DFT (r2SCAN) predicts that an O atom (bonded to 2 In, 1 Ga and 1 Zn; 2.74 Å from the defect) at an O vacancy (charge 0; the missing O was bonded to 2 In and 1 Ga; nearest metals In at 1.0 Å, In at 2.2 Å, Ga at 2.9 Å, Ga at 3.4 Å and Zn at 3.7 Å) in InGaZnO4 (amorphous, quench rate = 270 K/ps) (remark: such values missed their lab check; a learned potential made the glass; the structure isn't a minimum in HSE06) has a ¹⁷O C_Q of 2.97 MHz and an EFG tensor asymmetry of 0.35.